Simulation summary

gas-phase DEA reaction AlH2Br + e⁻ → AlHBr + H⁻ | PBE0-D3(BJ)//ωB97X-D3(BJ) (remark: not checked against measurements) | minimum energy thermochemically required for the reaction at 0 K 2.73 eV
gaseous Sn(SH), name: (sulfanyl)tin | binary-encounter-Bethe (BEB) theory on Hartree-Fock orbitals with an ωB97M-V threshold (remark: not checked against measurements) | total cross section for ionization by electron impact at 50 eV 9.21 Å² | total cross section for ionization by electron impact at 70 eV 8.87 Å² | total cross section for ionization by electron impact at 100 eV 7.97 Å² | total cross section for ionization by electron impact at 200 eV 5.66 Å² | total cross section for ionization by electron impact at 500 eV 3.06 Å² | total cross section for ionization by electron impact at 1000 eV 1.79 Å²
fluorine substituting for oxygen in amorphous indium gallium zinc oxide (In:Ga:Zn = 2:1:3), charge +1, as a fluoride ion, with F bonded to Ga at 1.87 Å, Zn at 2.15 Å, In at 2.49 Å | r2SCAN (remark: a learned potential made the glass) | highest harmonic LVM wavenumber of the defect in a rigid host 446 cm^-1 | q_Bader of that F -0.80 e
bare Rh(111) slab, Si atom (in C4H13NSi2; bonded to N and C, and to 3 Rh of the surface) of reacted SiMe3(NHSiMe3) (split into C4H13NSi2 (on Rh) and 2 × CH3 (on Rh)), adsorbate coverage of 1.01 per nm² | r²SCAN+rVV10 (remark: other products may be lower) | internuclear distance of the silicon-nitrogen bond 1.80 Å | internuclear distance of the silicon-carbon bond 1.88 Å | shortest Si–Rh bond length to the surface 2.27 Å | longest Si–Rh bond length to the surface 2.63 Å | Δz above the uppermost heavy atom of the adsorbate-free surface 1.9 Å
interstitial H near the interface of nitrided SiO2 on 4H-SiC(11-20), 6.8 Å into the 4H-SiC from interface 2, bonded to 1 C at charge +1, bonded to 4 Si at charge -1 | HSE06 (remark: one site in one model; this method missed its lab check; includes rebonding) | configuration-coordinate difference ΔQ between the +1 and -1 charge states 3.5 amu^½ Å
RhH(CO)4 + OH → Rh(CO)4 + H2O (abstraction, gas phase) | collision theory for hard spheres 5 Å across (remark: not checked against measurements; no saddle was found, and the real rate may be far lower) | upper bound on log10(k∞/cm³ molecule⁻¹ s⁻¹) at 100 °C -9.3 | upper bound on log10(k∞/cm³ molecule⁻¹ s⁻¹) at 200 °C -9.2 | upper bound on log10(k∞/cm³ molecule⁻¹ s⁻¹) at 300 °C -9.2 | upper bound on log10(k∞/cm³ molecule⁻¹ s⁻¹) at 400 °C -9.1
bixbyite diindium trioxide (Ia-3, No. 206), Si-O pair (Si(In)–O(i)), charge 0, spin 1/2, on the In site with 6 O at a mean 2.19 Å, about C1 symmetry, nucleus: In with 6 O at 2.09 to 2.29 Å, 2.25 Å from the atom with the most spin | HSE06 (remark: this charge is never the stable one) | CQ(¹¹⁵In) -164 MHz | asymmetry parameter of the electric-field-gradient (EFG) tensor 0.40 | net unpaired spin inside the atomic Voronoi polyhedron -0.006 electrons | l = 0 projected spin population in the atom's PAW sphere -0.003 electrons | integrated p spin density inside the atomic PAW sphere -0.004 electrons | d-orbital spin population in the atom's PAW sphere -0.001 electrons
baddeleyite-type hafnium(IV) oxide, O-O pair (O(i)–O(i)), charge -1, spin 1/2, about C1 symmetry, nucleus: O with 2 O at 2.01 to 2.27 Å and 3 Hf at 2.09 to 2.36 Å, part of the defect and with the most spin | HSE06 (remark: this charge is never the stable one) | oxygen-17 hyperfine interaction tensor eigenvalue closest to zero 35.1 MHz | oxygen-17 hyperfine interaction tensor eigenvalue with the middle absolute value 36.0 MHz | ¹⁷O A-tensor eigenvalue of largest magnitude -244 MHz | core contribution to the ¹⁷O Fermi contact term 81.4 MHz
single gas-phase pair of neutral P and Sn atoms, lowest electronic state found, unrestricted calculation | scalar-relativistic r²SCAN | ⟨S^2⟩ at 2 Å separation 0.76 | ⟨S^2⟩ at 2.2 Å separation 0.76
single gas-phase pair of neutral Ti and Sr atoms, lowest electronic state found, unrestricted calculation | scalar-relativistic r²SCAN | net number of unpaired electrons at 2 Å 4
amorphous SiO2 with 1.4 free OH per nm², etch step (*O)3Si(OH) + HF(g) + HF(g) → (*O)2SiF(OH) + *OH + HF(g) (HF breaking the Si-O back bond, with a second HF as the proton's relay), at the Si that starts bonded to O at 1.62, O at 1.64, O at 1.64 and O at 1.66 Å, whose 1.66 Å bond breaks, 1.45 nm² cell | HSE06-D3(BJ)//r²SCAN+rVV10 with a ωB97M-V cluster correction (remark: not checked against measurements; one patch of a glass that a learned potential made; one site of one small amorphous model; other bonds change too; the surface is metastable, as it has a lower form) | net energy change from isolated reactants to isolated products -2.16 eV | reaction energy from separated reactants to adsorbed products -2.72 eV | desorption energy of the gas-phase product 0.56 eV
a-In-Zn-O (cation ratio In:Zn = 1:2), Zn atom (neighbours O at 1.94, 1.95 and 1.96 Å; H at 1.78 Å; nearest metal Zn at 3.12 Å; 1.78 Å from the defect) at an O vacancy holding two H (charge 0; as two H on metals; the missing O was bonded to 4 In; nearest metals In at 2.3 Å, In at 2.6 Å, In at 2.6 Å, In at 2.8 Å and Zn at 3.0 Å) | r2SCAN (remark: not checked against measurements; a learned potential made the glass; with the core hole its sign may differ) | Zn 1s binding energy shift in the initial-state approximation, relative to the Zn mean in the pristine film 0.41 eV | initial-state zinc 1s core-electron binding energy minus that of the same atom without the defect -0.34 eV
CCCCC* → CCC* + C2* on Al-terminated θ-CuAl2(001) | harmonic transition-state theory on rev-vdW-DF2 (remark: this method missed its lab check on barriers; the surface itself rearranges) | 200 °C forward rate constant, log10(k/s⁻¹) -3.0 | 300 °C forward rate constant, log10(k/s⁻¹) -0.3 | 400 °C forward rate constant, log10(k/s⁻¹) 1.6 | log₁₀(k_−1/s⁻¹), reverse step, per site with θ = 1 for each reacting adsorbate, T = 300 °C 4.3
gaseous C2F, name: fluoroethynyl radical | r²SCAN-D4//ωB97X-D3(BJ) | IE_ad 11.00 eV
clean AlAs(110), band of the umbrella of CH3 bonded to C (3 modes per cell) at the reacting site after the step AsH2C(CH3)3(g) → AsHC(CH3)3* + H* (at two bonded surface atoms (bare Al and bare As)), computational cell 1.4 nm² in area | r²SCAN+rVV10 (remark: the product may have lower forms) | lowest harmonic frequency in the band 1371 cm^-1 | highest harmonic frequency in the band 1406 cm^-1
P in place of one Co atom 4.1 Å below the Al/Co-terminated CoAl(110) surface | r²SCAN+rVV10 on rescaled rev-vdW-DF2 geometries (remark: the same calculation in rev-vdW-DF2 missed its lab check on pure metals; the slab may have a lower magnetic state) | reaction energy for substituting P for Co, consuming PH3(g) and releasing 3/2 H2(g) and ferromagnetic Co(s) 2.48 eV